First-principles data

| Compound | Space group | System | Method | Remark | Result |
|---|---|---|---|---|---|
| Rh₂In₂Sn | P4/mbm, #127 | - | MACE-MPA-0 (machine-learned potential) | - | atomic volume 19.3 Å^3/atom |
| ScAg₈Zn₄ | C2/m, #12 | Va_Ag× (12-fold site), pure-element reservoirs, 26-atom supercell | SevenNet-0 (machine-learned potential) | - | energy of formation 0.60 eV |
| SrAlSiN₃ | P2₁, #4 | Al_Sr×, supercell of 48 atoms | r²SCAN | - | mean radial displacement of the defect's first coordination shell (positive outward) 0.014 angstrom; maximum host-atom displacement 0.497 angstrom |
| YZr₄Ru₅ | P4/mmm, #123 | (101) surface plane, 9.6 Å slab | DFT-LDA | - | work function φ 3.21 eV |
| AgBC₄N₄ | P4̄3m, #215 | Se_N, sublattice concentration 1/16 | vdW-DF-cx | - | net magnetic moment of the simulation cell (spin only) 1 Bohr magnetons; maximum site-projected spin moment 0.524 Bohr magnetons |
| ordered Mg₀.₅Zn₀.₅Ag | Fm3̄m, #225 | Li_Mg, sublattice concentration 1/8 | PBEsol+SOC | - | electronic density of states near the Fermi level (within about 0.4 eV) 0.276 states/eV per atom |
| ScSiSe₃ | R3̄, #148 | sheet, N = 4 layers | DFT-LDA | - | effective mass of electrons 0.66 m₀ |
| PdCoO₂ delafossite | - | (112̄0) surface plane, 8.4 Å slab | BEEF-vdW | doubtful: it includes the strain energy of another functional's geometry | E_surf 1.39 J m-2 |
| Co₄Ga₃Ge | P4/mmm, #123 | (110) surface plane, 6.0 Å slab | r²SCAN | doubtful | E_surf 1.43 J m-2 |
| LaIrPdAs₂ | P4/nmm, #129 | - | GGA-PBEsol | - | electronic density of states near the Fermi level (within about 0.4 eV) 0.444 states/eV per atom |
| Rb2KMnF6 | I4/m | O substituting for F (4-fold site), 1 in 18 | WC | - | net magnetic moment of the simulation cell (spin only) 11 Bohr magnetons; maximum site-projected spin moment 3.618 Bohr magnetons |
| TaNb₅W₄Mo₄ | Amm2, #38 | - | HISS | - | calculated band gap E_g 0.00 eV |
| MoPd₂Si₃ | Pmc2₁, #26 | - | vdW-DF2 | - | electronic density of states near the Fermi level (within about 0.4 eV) 0.291 states/eV per atom |
| Pb₃Sn₂S₃Se₂ | Cm, #8 | - | GGA-PBEsol | - | calculated energy of the lowest unoccupied state relative to the highest occupied state 0.034 eV |
| Hf₆O | R3̄, #148 | Hᵢ×, supercell of 28 atoms | r²SCAN | - | electronic density of states near the Fermi level (within about 0.4 eV) 0.537 states/eV per atom |
| Na2CdSTe | P3m1 | - | HSE | - | calculated largest gap near E_F 2.193 eV; calculated energy of the lowest unoccupied state relative to the highest occupied state 2.193 eV |